Computed values

rhombohedral NiTeI6 (R3) was studied in r2SCAN+rVV10, where its formation energy from the elements equals -0.20 eV per atom.
CuMn2InSe4 (P42/nmc) was studied in GGA-PBE, where its formation energy from the elements equals -0.39 eV per atom.